DFT results

[BLYP] tetragonal Ba2FeTaO6 (barium iron tantalate) (space group #123), (001) in-plane biaxial strain of +0.8% (remark: not the ground state): calculated band gap E_g = 0.00 eV
[DFT-HSE06] tetragonal Nb2AuAl (space group #139): calculated band gap E_g = 0.00 eV